Computed values

initially bare ZrN(100) with 1.2 N per nm² removed and 3 F put in place of each, removal of one surface atom as NF3(g), 0.84 nm² slab cell; r2SCAN+rVV10 (remark: not checked against measurements; an upper bound); removal energy at the easiest site found, with any ligands taken from the surface: 17.64 eV
amorphous Ga-Zn oxide (Ga:Zn = 1:2), Zn atom (neighbours O at 1.95, 2.00 and 2.32 Å; H at 1.56 Å; nearest metal Zn at 2.77 Å; 1.56 Å from the defect) at an O vacancy holding one H (charge -1; as H on metal; the missing O was bonded to 1 Ga and 2 Zn; nearest metals Zn at 1.5 Å, Ga at 1.6 Å, Zn at 1.9 Å, Ga at 3.2 Å and Zn at 3.2 Å); r2SCAN meta-GGA (remark: such values missed their lab check; a learned potential made the glass; metals trap two of the electrons, and in HSE06 such forms are almost never as stable as charge +1; the sign means little, as η is near 1); ⁶⁷Zn quadrupole coupling C_Q (eQV_zz/h): 35.5 MHz; electric field gradient asymmetry parameter: 0.98
monoclinic ZrO2, tantalum on the zirconium site paired with scandium on the zirconium site, charge -1, spin 1/2, about C1 symmetry, nucleus: Zr with 7 O at 2.05 to 2.28 Å, 3.45 Å from the atom with the most spin; HSE06 hybrid DFT (remark: hardly checked against measurements for such a metal; the isotropic part is numerically unsure by about 3 MHz; the isotropic part lacks core polarization); a_iso(⁹¹Zr): -11.7 MHz
amorphous In-Ga-Zn oxide (In:Ga:Zn = 2:1:3), O atom (bonded to 3 In and 1 Zn; 3.12 Å from the defect) at interstitial H (charge +1; as a hydroxyl; nearest metals In at 2.4 Å, Zn at 2.4 Å, Zn at 2.5 Å, Zn at 2.6 Å and Zn at 2.7 Å); LAK on r2SCAN geometries (remark: such values missed their lab check; a learned potential made the glass); ¹⁷O quadrupolar coupling constant C_Q: 1.75 MHz